Simulation summary

When a surface Ru atom (bonded to 9 Ru, and to C of the adsorbate; level with the adsorbate-free surface's top heavy atom) beside intact adsorbed benzaldehyde on bare Ru(0001) (coverage 0.99 per nm²) is calculated with r²SCAN ΔSCF on r²SCAN+rVV10 geometries (remark: its lab check passed, but had no case like this), the binding energy of the Ru 3d5/2 photoemission line (zero at the Fermi level, calibrated using one measured line) is 279.68 eV, the Ru 3d5/2 relative binding energy (substrate line set to zero) is -0.31 eV, the Ru 3d5/2 initial-state shift vs. the substrate line is -0.27 eV and the Ru 3d5/2 XPS shift due to final-state effects, measured from the substrate's own peak is -0.04 eV.
When gaseous Co(OAc)⁺ (cation of: (acetato)cobalt) is calculated with ωB97M-V//ωB97X-D3(BJ), the ground-state spin multiplicity (2S + 1) is 4.
When the aqueous-phase complexation reaction Zr(OH)4(H2O)2 + C2H6O2 ⇌ Zr(C2H5O2)(OH)3(H2O) + 2 H2O (ligand, in any protonation state: ethylene glycol) is calculated with r²SCAN-D4/SMD//B3LYP-D4 with 12 explicit outer waters (remark: not checked against measurements, and ωB97M-V/SMD's mean absolute error on binding constants is 1.8 log units), the base-10 logarithm of the equilibrium constant at 25 °C is 1.3.
When Be-substituted wurtzite ZnO (25% cation-site substitution) ((0001) thin film under +1% biaxial strain, one quasirandom Zn36Be12O48 supercell) is calculated with r²SCAN+rVV10 (remark: this method missed its lab check), the εxx^∞ (x ⊥ c) is 3.89 and the ion-clamped dielectric constant parallel to c is 3.94.
When a Ga atom (bonded to 4 O; 3.51 Å from the defect) at interstitial H (charge -1; as H on metal; nearest metals Zn at 1.7 Å, Ga at 1.7 Å, Zn at 2.8 Å, Zn at 2.9 Å and Ga at 3.1 Å) in non-crystalline In–Ga–Zn oxide with [In]:[Ga]:[Zn] = 5:1:3 is calculated with HSE06 on r²SCAN geometries (remark: such values missed their lab check; a learned potential made the glass; usually not the lowest form at this charge; includes a lasting rearrangement of the glass), the ⁷¹Ga QCC (C_Q) is -12.2 MHz.
When the gas-phase dissociative ionization e⁻ + Mg(iPr-amd)2 → Mg(iPr-amd)⁺ + iPr-amd + 2 e⁻ (iPr-amd: N,N'-diisopropylacetamidinato) is calculated with B2GP-PLYP-D3(BJ)//ωB97X-D3(BJ) (remark: not checked against measurements), the thermodynamic threshold energy at 0 K is 10.39 eV.
We ran r²SCAN+rVV10 on BuPO3H2 adsorbed on amorphous Si2N2O with 1.7 NH2, 3.4 OH and 3.4 NH per nm² (intact molecule, surface coverage 0.85 nm^-2) (remark: not checked against measurements; one small patch, and a learned potential made the glass; the surface is metastable, as it has a lower form) and found that its adsorption energy, defined as E(adsorbate/surface) − E(surface) − E(free adsorbate) is -1.61 eV.
When Cu(111): CHCCHC* → 2 CHC* is calculated with harmonic transition-state theory on r²SCAN+rVV10//rev-vdW-DF2 (remark: the same calculation in rev-vdW-DF2 missed its lab check on barriers), the log10 of the forward rate coefficient in s⁻¹ at 200 °C is 3.3, the log10 of the forward rate coefficient in s⁻¹ at 300 °C is 5.2, the log10 of the forward rate coefficient in s⁻¹ at 400 °C is 6.5 and the common logarithm of the rate constant of the back reaction in s⁻¹ per site, at 300 °C and unit coverages is 4.5.
We ran transition-state theory on r²SCAN+rVV10 on the reaction Ru(tmm)(CO)3 → C7H5O3Ru* + H* (by C-H scission; Ru(tmm)(CO)3 = tricarbonyl(trimethylenemethane)ruthenium) at a full inhibitor layer of butylphosphonic acid (bound by BuPO3H2 → PC4H10O3* + ½ H2; 5.9 per nm²) on bare (110) face of molybdenum (supercell area 1.54 nm², p_gas = 10 Pa) (remark: not checked against measurements; from a constrained structure, not a true saddle; the final products' energy is unknown; with estimated vibrations) and found that its log10 of the site-normalized net reaction rate in s⁻¹ at 150 °C, with competing channels neglected is -116.3, its log10 of the site-normalized net reaction rate in s⁻¹ at 250 °C, with competing channels neglected is -94.6 and its log10 of the site-normalized net reaction rate in s⁻¹ at 350 °C, with competing channels neglected is -79.9.
When a C atom (in C2H5; bonded to 2 H and C, and to In of the surface) of reacted ZnEt2 (split into C2H5Zn (on O) and C2H5 (on In)) on bare amorphous InGaZnO4 (coverage 0.86 per nm²) is calculated with r²SCAN ΔSCF on r²SCAN+rVV10 geometries (remark: not checked against measurements; one small patch, and a learned potential made the glass; other products may be lower), the core-level C 1s binding-energy shift (relative to C bonded to 2 H, C and Zn in gaseous ZnEt2) is 0.36 eV, the initial-state part of the C 1s shift (relative to C bonded to 2 H, C and Zn in gaseous ZnEt2) is 1.72 eV and the final-state (screening) part of the C 1s shift (relative to C bonded to 2 H, C and Zn in gaseous ZnEt2) is -1.36 eV.
We ran r²SCAN+rVV10 on polar orthorhombic ZrO2 whose cation sites are 6.25% Al and 6.25% Sc, with 3.12% of the O sites vacant to compensate (zero stress, one Zr28Al2Sc2O62 special quasirandom structure (SQS)) (remark: not checked against measurements; a more distorted form of the stress-free polar phase is lower) and found that its Hill average of the bulk modulus, KH is 192 GPa and its GH is 85 GPa.
When CrB-type YSi (space group No. 63) (crystal structure from r2SCAN, cell edges c, a, b in order of increasing length) is calculated with r²SCAN + SOC + Boltzmann transport with a constant mean free path (remark: the same calculation in r2SCAN missed its lab check; so anisotropic that a polycrystal's value can lie far from the mean), the single-band carrier concentration at 295 K from the absolute value of the mean RH is 5.01 ×10²² cm⁻³ and the 295 K Hall mobility per nm of MFP is 0.700 cm²/(V s).